First-principles data

At the r2SCAN+rVV10 level, an antiparallel two-layer stack with PtSe2 below, MgCl2 above and atomic planes ordered AbC BaC from the bottom up (sites labeled bottom to top, uppercase for anions and lowercase for cations, strained to the same lattice parameter) (remark: not checked against measurements) shows a valence band maximum relative to the vacuum above (at 0.10 of the way from Γ to K) of -5.745 eV, a share of the valence band maximum on layer 1 from the bottom of 100 %, a share of the valence band maximum on layer 2 from the bottom of 0.00 %, a conduction band minimum relative to the vacuum above (at 0.72 of the way from Γ to K) of -4.194 eV, a share of the conduction band minimum on layer 1 from the bottom of 100 % and a share of the conduction band minimum on layer 2 from the bottom of 0.00 %. At the r2SCAN molecular dynamics level, the recoil ejection of TiCl from the surface of chlorinated rutile TiO2(110), with 2.6 terminal Cl and 2.6 bridging Cl per nm² (single 23.34 eV recoil event, entire TiCl fragment knocked perpendicularly away from the surface, initially held by 5 Ti–O bonds with its Ti atom 2.21 Å lower than the highest atom, lateral cell area 1.15 nm², 0 K) shows a magnetic moment within the TiCl's atomic spheres (at 71.56 fs) of 1.72 μB, a magnetic moment within the TiCl's atomic spheres (at 88.51 fs) of 1.80 μB, a magnetic moment within the TiCl's atomic spheres (at 110.74 fs) of 1.61 μB, a magnetic moment within the TiCl's atomic spheres (at 132.77 fs) of 1.66 μB and a magnetic moment within the TiCl's atomic spheres (at 159.53 fs) of 1.91 μB. According to rev-vdW-DF2, the band of the bend of OH bonded to Si (mixed with the Si-O stretch of OH bonded to Si; motion of the slab's own bonds; the higher in wavenumber of 2 such; 2 modes per cell) at the reacting site after the step O-SiMe3* + AlCl3 → O-AlCl2* + SiMe3Cl (earlier: SiMe3(NMe2) binds at O-H and loses NMe2 as HNMe2) on (101) surface of α-cristobalite SiO2 with 4.9 Q³ silanols/nm² (simulation cell of 1.6 nm²) (remark: such values missed their lab check in r2SCAN+rVV10; the product may have lower forms) has a harmonic wavenumber (intensity-weighted mean) of 969 cm-1. At the TASK level, C on O's site near the interface of amorphous SiO2 on amorphous InGaZnO4 (4.0 Å into the amorphous InGaZnO4 from interface 1) (remark: one site in one model; shallow levels aren't counted; includes a wider rearrangement of the stack) shows a stable charge with the Fermi level at the VBM of amorphous InGaZnO4 of 6 e and a stable charge with the Fermi level at the CBM of amorphous InGaZnO4 of 4 e. At the rev-vdW-DF2 level, S substituted for one Ta atom 0.9 Å beneath the N-terminated (10-11) surface of ε-TaN (S moves off-site on relaxation) (remark: this method missed its lab check on pure metals; metastable, as the impurity lies over 1 eV lower away from the site) shows a substitution energy (S taken from gaseous H2S minus H2, Ta returned to solid Ta) of 2.17 eV and a segregation energy (from the like site 3.3 Å deep, negative if this site is favored) of -2.80 eV. At the RPBE-D3//r2SCAN+rVV10 level, N2 adsorbed on an amorphous HfO2 surface carrying 6.7 F per nm² (intact molecule, surface coverage 0.84 nm^-2) (remark: not checked against measurements; one small patch, and a learned potential made the glass; the surface is metastable, as it has a lower form) shows an adsorption energy (negative if bound) of -0.25 eV. At the HSE06 on r2SCAN geometries level, an O atom (neighbours Ga at 1.81 Å (which has 4 O), Zn at 1.91 Å (3 O), Zn at 1.93 Å (4 O); 3.91 Å from the defect) at an O vacancy holding one H (charge 0; as H on metal; the missing O was bonded to 1 Ga and 3 Zn; nearest metals Ga at 2.0 Å, Zn at 2.0 Å, Zn at 2.3 Å, Zn at 2.4 Å and Ga at 3.6 Å) in amorphous gallium zinc oxide with an atomic Ga:Zn ratio of 1:2 (remark: not checked against measurements; a learned potential made the glass; this form is never the stable one in HSE06) shows an isotropic ¹⁷O hyperfine coupling of -35.5 MHz, a principal ¹⁷O hyperfine value (smallest in size) of -28.4 MHz, a principal ¹⁷O hyperfine value (middle in size) of -28.8 MHz and a principal ¹⁷O hyperfine value (largest in size) of -49.3 MHz. At the rev-vdW-DF2 on r2SCAN+rVV10 geometries level, the reaction Ca-O + NH3 → Ca-NH2 + H-O of one molecule with one Ca-O bond in CaMgSi2O6 (amorphous) (minimum from a search over such bonds) (remark: barely checked against measurements; a learned potential made the glass; probably about 0.2 eV too low, to judge by coupled cluster on molecules; the search is unsure in glasses with a metal; the attacked bond doesn't fully break) shows a transition-state energy (relative to the free gas and the empty glass) of 0.83 eV.